DFT results

DFT-r2SCAN gives La12SnSi5 (Immm) a density of states at the Fermi level of 0.71 per eV per atom.

DFT-r2SCAN gives ordered PdGa<sub>0.5</sub>Al<sub>0.5</sub> (#4) a density of states at the Fermi level of 0.25 per eV per atom.

DFT-r2SCAN gives As1 Au1 Mg1 (#216) a density of states at the Fermi level of 0.11 per eV per atom.

DFT-r2SCAN predicts that Fe1 Si3 Ta4 (#140) has a density of states at the Fermi level of 0.35 per eV per atom.

DFT-r2SCAN gives Mg4Pd4Si3 (C2/c) a density of states at the Fermi level of 0.22 per eV per atom.

DFT-r2SCAN predicts that Au1 Ca2 Pd4 Sn3 (#115) has a density of states at the Fermi level of 0.48 per eV per atom.

DFT-r2SCAN predicts that B1 Mo4 Si1 (#124) has a density of states at the Fermi level of 0.68 per eV per atom.

DFT-r2SCAN gives Au5 In1 (#12) a density of states at the Fermi level of 0.29 per eV per atom.